Calculated properties

| compound | symmetry | system | theory | remark | result |
|---|---|---|---|---|---|
| triclinic AgSc₁₅O₁₅(SeO₃)₇(SeO₄) | P1 | - | DFT (r2SCAN) | - | bulk modulus 82 GPa |
| orthorhombic NiZn₂ | Cmcm | - | DFT (r2SCAN) | - | bulk modulus 146 GPa |
| (111) cubic Ba₄Rh₆O₁₉ surface | I23 | - | DFT (r2SCAN) | - | γ_surf 0.89 J/m² |
| BaCaPd4Si4 | P4/mmm | face: (0 0 1) | DFT (r2SCAN) | - | (001) surface energy (lowest-energy termination) 0.51 J/m²; work function of the most stable (001) termination 2.34 eV |
| TiW2Au | P4/nmm | (001) surface | PET-MAD, on structures that it relaxed and DFT didn't | on (001), next to Au | H₂ dissociation final-state energy E_FS (adjacent fragments, ML potential energies and geometries) -0.13 eV |
| orthorhombic In₃Al₃SiS₈ | P222 | - | r2SCAN+rVV10 | - | ΔE vs. competing phases 24 meV atom⁻¹ |
| (100) monoclinic NaSrScMoO₆ surface | Pc | - | DFT (r2SCAN) | - | γ_surf 1.20 J/m² |
| rhombohedral Pb₄PtIr₃O₁₄ | R3̄m | - | DFT (PBEsol) | - | G 92 GPa; Young's modulus E 233 GPa |
| hexagonal BaNb₃O₆ | P6₃/mcm | - | DFT (r2SCAN) | - | bulk modulus 127 GPa |
| CoRh4Pd2 | R-3m | (0001) surface | DFT (PBEsol) | - | γ_surf 1.57 J/m² |
| monoclinic HgMnTe₃O₁₂ | P2 | - | r2SCAN+U | - | density 5.95 g/cm^3 |
| rhombohedral Zr₁₃Pd₁₁Cu₂Pb₁₃ | R3 | - | DFT (r2SCAN) | - | formation energy per atom -0.55 eV per atom |